Computed values

cubic BaSrLuFeO6 in F-43m | HSE06 | net moment: 0.30 μB per atom
Y3TaO7 in Cmcm, +6.75% shear strain between [001] and [100] | HSE06 | computed smallest direct gap: 5.045 eV | energy relative to the unstrained cell: 19.61 meV/atom | shear stress: 7.100 GPa